Calculated properties

When Ru at the Rh Σ11 (113) symmetric tilt GB with [1-10] tilt axis (fcc) (A = 0.84 nm² per solute) is calculated with r2SCAN (remark: this method missed its lab check), the segregation energy from a substitutional site in bulk Rh (negative if bound) (most stable site) is -0.01 eV.